A small electron polaron in double perovskite strontium magnesium molybdate (I4/m) was studied in r2SCAN, where its polaron binding energy equals 0.33 eV, its depth of the level below the bottom of the conduction band equals 1.13 eV and its distortion energy E_dist equals 0.80 eV.

A small electron polaron in K2Cd(SeO3)2 (R-3m) was studied in r2SCAN, where its polaron binding energy equals 1.00 eV, its depth of the level below the bottom of the conduction band equals 3.64 eV and its distortion energy E_dist equals 2.64 eV.

Within r2SCAN+rVV10, a self-trapped electron in Ba2OSe (Pmn21) (remark: no self-trapped carrier was found) is found to have a polaron binding energy of 0.00 eV.

A self-trapped hole in MgGa2SnAs4 (I-42m) was studied in r2SCAN+rVV10 (remark: no self-trapped carrier was found), where its polaron binding energy equals 0.00 eV.

Within r2SCAN+rVV10, a self-trapped hole (STH) in C17H15CdNO6 (C2/c) is found to have a polaron binding energy of 0.59 eV, an Et − Ev of 1.46 eV and a distortion energy E_dist of 0.87 eV.

A small electron polaron in bismite (bismuth(III) oxide) was studied in r2SCAN, where its polaron binding energy equals 0.09 eV, its depth of the level below the bottom of the conduction band equals 0.86 eV and its distortion energy E_dist equals 0.77 eV.

Within r2SCAN, a self-trapped hole (STH) in n = 2 Ruddlesden–Popper Sr3Ti2O7 is found to have a polaron binding energy of 0.46 eV, an Et − Ev of 1.47 eV and a distortion energy E_dist of 1.01 eV.

Within r2SCAN+rVV10, a self-trapped electron in C24H18Cu2I2N4O3 (C2) is found to have a polaron binding energy of 0.19 eV, a depth of the level below the bottom of the conduction band of 0.48 eV, a distortion energy E_dist of 0.29 eV and a hopping barrier of 0.04 eV.

A small electron polaron in GST124 (GeSb2Te4) (R3m) was studied in r2SCAN+rVV10 (remark: no self-trapped carrier was found), where its polaron binding energy equals 0.00 eV.

Within r2SCAN, a self-trapped hole in SbP5O14 (Pnma) is found to have a polaron binding energy of 1.21 eV, an Et − Ev of 2.84 eV and a distortion energy E_dist of 1.63 eV.

A self-trapped hole (STH) in lisiguangite (BiCuPtS3) was studied in r2SCAN (remark: no self-trapped carrier was found), where its polaron binding energy equals 0.00 eV.

A self-trapped hole (STH) in cubic barium zirconate was studied in r2SCAN, where its polaron binding energy equals 0.35 eV, its Et − Ev equals 1.35 eV, its distortion energy E_dist equals 1.00 eV and its hopping barrier equals 0.08 eV.